{"formula": "(NO2)ClF6", "sg": "Cmmm", "xc": "r²SCAN+rVV10", "density [g/cm³]": 2.69, "energy above competing phases [meV/atom]": 44, "cohesive energy [eV/atom]": 2.31}